Simulation summary

compound  symmetry  method  remark  hole effective mass (harmonic mean over directions) [m_0]
NaPSe2  R-3m, #166  rMGGAC  doubtful  0.689